Simulation summary

Cu2MnSnSe2S2 [C2] by r2SCAN meta-GGA -> field gradient Vzz (S) 10.9 ×10²¹ V/m², field gradient's asymmetry (S) 0.03, quadrupole coupling size (S) 18.2 MHz, highest NQR line (S) 9.12 MHz
Rb4Ru2OCl10 [I4/mmm] by r²SCAN+rVV10 -> field gradient Vzz (Ru) 8.47 ×10²¹ V/m², field gradient's asymmetry (Ru) 0.00, quadrupole coupling size (Ru) 94.2 MHz, highest NQR line (Ru) 28.3 MHz, field gradient Vzz (O) -1.21 ×10²¹ V/m², field gradient's asymmetry (O) 0.00
MnRhAl2 [P4/mmm] by r2SCAN meta-GGA -> field gradient Vzz (Al) 0.41 ×10²¹ V/m², field gradient's asymmetry (Al) 0.80, quadrupole coupling size (Al) 1.46 MHz, highest NQR line (Al) 0.398 MHz
KPbVBr6 [P-31c] by r²SCAN+U+rVV10 -> field gradient Vzz (V) 6.99 ×10²¹ V/m², field gradient's asymmetry (V) 0.00, quadrupole coupling size (V) 8.79 MHz, highest NQR line (V) 1.88 MHz, field gradient Vzz (Br) -17.2 ×10²¹ V/m², field gradient's asymmetry (Br) 0.87
Tl2YNpO8 [Cmmm] by r2SCAN meta-GGA -> field gradient Vzz (Tl) 33.7 ×10²¹ V/m², field gradient's asymmetry (Tl) 0.40, field gradient Vzz (Y) 13.8 ×10²¹ V/m², field gradient's asymmetry (Y) 0.74
KAu(SO4)2 [P-1] by r2SCAN meta-GGA -> field gradient Vzz (K) -1.52 ×10²¹ V/m², field gradient's asymmetry (K) 0.43, quadrupole coupling size (K) 2.21 MHz, highest NQR line (K) 1.14 MHz, field gradient Vzz (S) -5.52 ×10²¹ V/m², field gradient's asymmetry (S) 0.79
Ba6PdAg2N [P2_1/c] by r2SCAN meta-GGA -> field gradient Vzz (Ag) 3.16 ×10²¹ V/m², field gradient's asymmetry (Ag) 0.67, field gradient Vzz (N) 0.82 ×10²¹ V/m², field gradient's asymmetry (N) 0.22, quadrupole coupling size (N) 0.407 MHz, highest NQR line (N) 0.328 MHz
La5Sc4Ge4 [I4/m] by r2SCAN meta-GGA -> field gradient Vzz (Sc) -1.86 ×10²¹ V/m², field gradient's asymmetry (Sc) 0.15, quadrupole coupling size (Sc) 9.90 MHz, highest NQR line (Sc) 2.12 MHz, field gradient Vzz (Ge) 3.48 ×10²¹ V/m², field gradient's asymmetry (Ge) 0.54
Hf4NbAl3 [P4/mmm] by r2SCAN meta-GGA -> field gradient Vzz (Hf) -13.3 ×10²¹ V/m², field gradient's asymmetry (Hf) 0.62, quadrupole coupling size (Hf) 1087 MHz, highest NQR line (Hf) 224 MHz, field gradient Vzz (Nb) 2.03 ×10²¹ V/m², field gradient's asymmetry (Nb) 0.00
Pd6ZnAs2 [C2/m] by r2SCAN meta-GGA -> field gradient Vzz (Zn) 1.67 ×10²¹ V/m², field gradient's asymmetry (Zn) 0.62, quadrupole coupling size (Zn) 4.92 MHz, highest NQR line (Zn) 1.39 MHz, field gradient Vzz (As) 2.50 ×10²¹ V/m², field gradient's asymmetry (As) 0.36
UVO5 [Pbcm] by r²SCAN+U -> field gradient Vzz (V) -0.64 ×10²¹ V/m², field gradient's asymmetry (V) 0.60, quadrupole coupling size (V) 0.811 MHz, highest NQR line (V) 0.167 MHz
Na3CuO2 [Ibam] by r2SCAN meta-GGA -> field gradient Vzz (Cu) -8.86 ×10²¹ V/m², field gradient's asymmetry (Cu) 0.72, quadrupole coupling size (Cu) 47.1 MHz, highest NQR line (Cu) 25.5 MHz, field gradient Vzz (O) 5.90 ×10²¹ V/m², field gradient's asymmetry (O) 0.08